| Crystal | Space group | Case | Functional | Remark | Result |
|---|---|---|---|---|---|
| α-quartz SiO2 | P3221 | Nb on Si's site, charge -1, spin 1, about C2 symmetry, nucleus: O with 2 Si at 1.61 to 1.63 Å, 3.4 Å from the atom with the most spin, mean of 2 alike | hybrid DFT (HSE06) | - | principal ¹⁷O hyperfine value (smallest in size) -0.14 MHz; principal ¹⁷O hyperfine value (middle in size) -0.20 MHz; principal ¹⁷O hyperfine value (largest in size) -1.29 MHz; core-polarization part of the isotropic ¹⁷O hyperfine coupling 0.09 MHz |
| InGaZnO4 (amorphous) | - | O atom (of a hydroxyl; neighbours Ga at 1.86 Å (which has 4 O), Zn at 2.04 Å (4 O), Zn at 2.48 Å (5 O); H at 0.985 Å; 0.99 Å from the defect) at interstitial H (charge +1; as a hydroxyl; nearest metals Zn at 2.3 Å, Ga at 2.5 Å, Zn at 2.6 Å, Ga at 2.7 Å and Zn at 3.4 Å), broadening width 1 eV, energies corrected to reproduce the experimental peak in ZnO | r2SCAN with a full core hole | such values missed their lab check; a learned potential made the glass | onset of the O K-edge absorption (where the cross-section reaches 0.25 Mb) 534.00 eV; centroid of the O K-edge absorption (over 528 to 548 eV) 539.69 eV; peak energy of the O K-edge absorption (1st of 2 peaks) 536.3 eV; peak energy of the O K-edge absorption (2nd of 2 peaks) 538.9 eV |
| bare wurtzite ZnO(10-10) | - | ordered monolayer of the phosphonic acid C7H9O3P (R-PO(OH)2 → RPO3H* + H*, R = benzyl, H* on a surface anion), coverage 2.98 molecules nm⁻², 1 per surface cell | optB88-vdW on rev-vdW-DF2 geometries | this kind of calculation missed its lab check; such changes were mostly too negative | change in work function on coating (the step in the vacuum level, with no band bending) -0.33 eV |
| unsupported 8-cation-layer (101) slab cleaved from ferroelectric o-ZrO2 (Pca21) | - | P ∥ c, 1×2 cell, 1 O²⁻ moved (P− face → P+ face) per 74 Å² | r2SCAN+rVV10 | not checked against measurements | spacing between cation layers 1 and 2 (counted from the polarization's positive face) 1.475 Å; spacing between cation layers 2 and 3 (counted from the polarization's positive face) 1.968 Å; spacing between cation layers 3 and 4 (counted from the polarization's positive face) 1.788 Å; spacing between cation layers 4 and 5 (counted from the polarization's positive face) 1.836 Å; spacing between cation layers 5 and 6 (counted from the polarization's positive face) 1.819 Å; spacing between cation layers 6 and 7 (counted from the polarization's positive face) 1.897 Å |
| fcc Rh Σ5 (210)[001] symmetric tilt grain boundary with Ru segregant | - | 1.24 at/nm² of solute | RPBE | the same calculation in r2SCAN missed its lab check | segregation energy from its most stable site in bulk Rh (negative if bound) (most stable site) -0.05 eV |
| 2-atom Cu cluster on the bare (001) surface of tetragonal, β-Mo2N-type W2N | - | lowest-energy flat-lying configuration | DFT (PBEsol) | the surface is metastable, as it has a lower form | shortest Cu-Cu distance within the cluster 2.38 Å; shortest distance to a surface N atom 2.04 Å; net Bader charge on the cluster -0.28 e; net Hirshfeld spin moment on the cluster 0.0 μB; adhesion energy against the free cluster frozen in this shape (positive if bound) 4.86 eV |
| Si–O bond cleavage in Si(OSiH3)2(OH)-OSiH3 (SiO2 cluster model) by acetic acid in aqueous solution | - | 1 M etchant, 3 more waters treated explicitly, associative channel | r2SCAN-D4/SMD//B3LYP-D4 | this method missed its lab check | Gibbs energy barrier at 25 °C (largest rise from the reactants or any minimum reached first) 78.2 kJ/mol; log10 of the Eyring rate per bond in s⁻¹ (25 °C, 1 mol/L of etchant) -0.9 |
| cubic indium oxide | - | nitrogen-on-oxygen substitution adjacent to a nitrogen-on-oxygen substitution (NO–NO), most stable configuration of each charge state | DD-r2SCAN | not checked against measurements | transition level above valence band (+2/+1) 3.03 eV; pressure coefficient of the transition level's height above the valence band (+2/+1) -21 meV/GPa; pressure coefficient of the transition level's depth below the conduction band (+2/+1) 57 meV/GPa |
| organosilicate glass (SiCOH) with CH2 as a quarter of its bridges (modelled as Si32C16O48H32) | - | one HF molecule, at one cell's bottleneck, in a ring of 7 Si, 1 C and 6 O atoms, centred 2 Å from the nearest atom of the undisturbed glass, closest contact H to O 1.45 Å | transition-state theory on r2SCAN+rVV10 | not checked against measurements; the glass is a bond-switching model; may hold only below about 10^2 Pa; uncertain by an order of magnitude or more; a real film may be far more permeable | log10 of the permeability in mol/(m s Pa) (that cell's, dilute gas, 25 °C) -19.5 |
| amorphous indium gallium zinc oxide with an atomic ratio of In:Ga:Zn = 5:1:6 | - | Zn atom (bonded to 4 O; 3.26 Å from the defect) at an O vacancy (charge +2; the missing O was bonded to 2 In and 1 Ga; nearest metals In at 2.2 Å, Ga at 2.5 Å, Zn at 3.2 Å, Zn at 3.3 Å and In at 3.3 Å) | DFT (r2SCAN) | such values missed their lab check; a learned potential made the glass; includes a lasting rearrangement of the glass | quadrupole coupling C_Q of ⁶⁷Zn -15.5 MHz; field-gradient asymmetry η 0.27 |
| the gas-phase ion-pair formation e⁻ + NbI4 → NbI3⁺ + I⁻ + e⁻ | - | - | CCSD(T)//ωB97X-D3(BJ) | not checked against measurements | thermochemical threshold energy at 0 K 7.17 eV |
| *HCHO → *HCO + *H on Ir(111) predosed with fluorine to 13.6 atoms nm⁻² | - | simulation cell of 1.03 nm² in the surface plane | optB88-vdW//rev-vdW-DF2 | the same calculation in rev-vdW-DF2 missed its lab check on clean surfaces' barriers | activation barrier from the adsorbed reactant 0.70 eV; reverse activation barrier from the separately adsorbed products 0.91 eV |
| gaseous carbon tetrafluoride (CF4) | - | C atom (bonded to 4 F), in the isolated-molecule limit | HSE06 ΔSCF on r2SCAN+rVV10 geometries | - | core-level C 1s binding energy (from the vacuum level, calibrated to one measured line) 301.98 eV; core-level C 1s binding-energy shift (relative to C bonded to 4 H in gaseous CH4) 11.14 eV |
| germanium (Ge) | - | phosphorus interstitial (P_i), in the q = +1 charge state | hybrid DFT (HSE06) | from a small supercell, whose images affect the defect strongly | distance from P to Ge (the nearest Ge) 2.21 Å; stretching force constant between P and Ge (the nearest Ge) 13.7 eV/Å²; distance from P to Ge (the 2nd to 3rd nearest Ge) 2.34 Å; stretching force constant between P and Ge (the 2nd to 3rd nearest Ge) 7.1 eV/Å²; distance from P to Ge (the 4th to 5th nearest Ge) 2.93 Å; stretching force constant between P and Ge (the 4th to 5th nearest Ge) 1.4 eV/Å² |
| EtCpH adsorbed on Al/Ir-terminated IrAl(110) | - | EtCpH: 1-ethylcyclopentadiene | rev-vdW-DF2 | - | shortest bond from adsorbate C to surface Ir 2.20 Å; longest C-C bond length within the adsorbate 1.53 Å |
| H interstitial in amorphous In-Ga-Zn-O (In:Ga:Zn = 4:1:1) | - | E_F at the CBM, referenced to ½H2 | HSE06 (relaxed in HSE06) | a learned potential made the glass; not checked against measurements | standard deviation over sites of the formation energy (charge +1) 0.18 eV; standard deviation over sites of the formation energy (charge -1, counting only the hydride at -1) 0.28 eV |
| silicon (Si) | - | oxygen interstitial adjacent to a hydrogen interstitial (O_i–H_i), charge state -1, Cs symmetry | HSE06 at r2SCAN's lattice | - | bond length H-Si (at the defect, 64-site cell, one k-point) 1.644 Å; bond length O-Si (the shortest at the defect, 64-site cell, one k-point) 1.599 Å |
| SiH4* → SiH3* + H* on Ni/Si-terminated NiSi(111) | - | - | optB88-vdW//rev-vdW-DF2 | the same calculation in rev-vdW-DF2 missed its lab check; the saddle is mainly another motion than the bond's breaking | activation barrier from the adsorbed reactant 0.25 eV; energy of the transition state relative to the gas-phase reactant -0.06 eV |
| TiAl2 | Cmmm, no. 65 | a < b setting | RPBE | not checked against measurements | Schottky defect formation energy per formula unit (defects far apart) 4.42 eV; antisite pair formation energy (defects far apart) 2.13 eV; Al Frenkel pair formation energy (defects far apart) 5.18 eV; Ti Frenkel pair formation energy (defects far apart) 5.14 eV |
| reaction Nb(cyclo[CCHCHCHCH])(Cp)* → Nb(Cp)* + cyclo[CCHCHCHCH]* on Si-terminated NbSi2(10-12) | - | - | harmonic transition-state theory on RPBE//rev-vdW-DF2 | the barrier may be far too high, as the path may not begin at the reactant's lowest pose | log10 of the forward rate constant in s⁻¹ (200 °C) 7.3; log10 of the forward rate constant in s⁻¹ (300 °C) 8.4; log10 of the forward rate constant in s⁻¹ (400 °C) 9.2 |
| non-polar orthorhombic (Pbcn) HfO2 | - | clamped to the polar phase's (001) plane at +1% biaxial strain, in its own lowest orientation | r2SCAN+rVV10 | not checked against measurements | shortest edge of the pseudocubic cell 5.069 Å; middle edge of the pseudocubic cell 5.283 Å; longest edge of the pseudocubic cell 5.569 Å |
| gas-phase electron-impact dissociative ionization RhOI2 + e⁻ → RhI2⁺ (rearranged) + O + 2e⁻ | - | - | r2SCAN-D4//ωB97X-D3(BJ) | not checked against measurements | thermochemical threshold energy at 0 K 13.24 eV |
| gaseous CF3CF2CH3⁺ | - | doublet, cation of: 1,1,1,2,2-pentafluoropropane | ωB97X-D3(BJ) | - | Hirshfeld charge on the CH3 group 0.24 e; least positive Hirshfeld charge on one C atom that bears no H 0.24 e; most positive Hirshfeld charge on one C atom that bears no H 0.32 e; Hirshfeld charge on each F atom 0.04 e; Hirshfeld spin population on the CH3 group 0.08; lowest Hirshfeld spin population on one C atom that bears no H 0.20 |
| hydroxylated α-Al2O3(0001) surface (15.3 bridging OH nm⁻²) | - | reaction O-H* + O-Hf(NEtMe)3* → (O)2Hf(NEtMe)2* + HNEtMe (later ligand exchange; following O-H* + Hf(NEtMe)4 → O-Hf(NEtMe)3* + HNEtMe; the grafted Hf is bonded to one O and two OH of the surface), 1.37 nm² slab cell | rev-vdW-DF2//r2SCAN+rVV10 | r2SCAN+rVV10 missed its lab check on barriers | activation barrier -0.02 eV; reverse barrier (from the adsorbed products) 0.29 eV; overall barrier (largest rise from any state to a later one, desorption included) 0.92 eV |
| cluster of 4 Mo atoms on the bare TaC(100) surface | - | lowest-energy isomer identified, without surface reaction | RPBE | the same calculation in r2SCAN+rVV10 missed its lab check | binding energy per atom against isolated adatoms (positive if bound) 1.61 eV; energy to detach one atom as an isolated adatom 2.87 eV; energy per atom relative to the bulk metal 1.24 eV; binding energy per atom against free atoms (positive if bound) 4.41 eV; energy to split into adsorbed clusters of 2 and 2 atoms 2.51 eV |
| Re-doped (10-12)[1-210] symmetric tilt GB in hcp Ru | - | Ru-site substitution at the loosest site, GB area per solute 0.69 nm² | DFT (r2SCAN) | this method missed its lab check | segregation energy from a substitutional site in bulk Ru (negative if bound) 0.02 eV |
| wurtzite GaN doped with 16.7% Sc on the cation sites | - | fully relaxed, single Ga40Sc8N48 SQS | DFT-LDA | not checked against measurements | static permittivity perpendicular to c (at fixed strain) 10.36; static permittivity along c (at fixed strain) 11.94 |
| Ti2AlC | P63/mmc | Si migration by the vacancy mechanism, on Al's site, paired with a vacancy of Al | RPBE on r2SCAN geometries | not checked against measurements; activation energies built on it missed their lab check | migration barrier (within the (001) plane) 0.86 eV; top of the highest hop in which the guest moves (above the lowest guest-vacancy pair) 0.69 eV |
| Si(110) with an overlayer of SiO2 (model 2) | - | O atom (bonded to 2 Si at 1.60 to 1.62 Å with an angle of 138°; 4.1 Å into the amorphous SiO2 from the interface) in a stack | PBEsol ΔSCF on HSE06 geometries | atoms' shifts narrowly missed their lab check; one small model of the interface | core-level O 1s binding-energy shift (relative to the mean line inside the amorphous SiO2) -0.14 eV; initial-state part of the O 1s shift (relative to the mean line inside the amorphous SiO2) -0.06 eV; final-state (screening) part of the O 1s shift (relative to the mean line inside the amorphous SiO2) -0.08 eV |
| 4H-silicon carbide | - | indium-on-silicon substitution (InSi), at the h site of Si, total magnetic moment 1 μ_B for q = 0 and 0 μ_B for q = -1 | hybrid DFT (HSE06) | such values missed their lab check | relaxation energy (charge 0, from the geometry of charge -1) 0.23 eV; Huang Rhys factor (charge 0, from the geometry of charge -1) 3.5; effective phonon energy (charge 0, along the 0/-1 configuration coordinate) 53 meV; relaxation energy (charge -1, from the geometry of charge 0) 0.31 eV; Huang Rhys factor (charge -1, from the geometry of charge 0) 4.3; effective phonon energy (charge -1, along the 0/-1 configuration coordinate) 62 meV |
| bilayer of a-Al2O3 on top of a-SiO2 | - | O atom (bonded to 1 Si at 1.64 Å and 1 Al at 1.68 Å with an angle of 129°; 3.5 Å from the defect's centre; 0.7 Å into the amorphous SiO2 from the interface) at interstitial H (charge +1; 1.5 Å into the amorphous SiO2 from the interface) in a stack | HSE06 ΔSCF | atoms' shifts narrowly missed their lab check; one small model of the interface; includes a wider rearrangement of the stack; includes this model's interface dipole; not converged with the cell's size | core-level O 1s binding-energy shift (relative to the mean line inside the amorphous Al2O3 without the defect) 0.28 eV |
| freestanding anatase (I41/amd) TiO2 (001) slab with 6 cation layers | - | 2×2 cell, with 1 × (O replaced by 2 F) on each face per 57 Å² cell | r2SCAN+rVV10 | not checked against measurements | effective coordination number in cation layer 1 (counted from the surface, mean of both faces) 4.5; effective coordination number in cation layer 2 (counted from the surface, mean of both faces) 5.9; effective coordination number in cation layer 3 (counted from the surface, mean of both faces) 6.0 |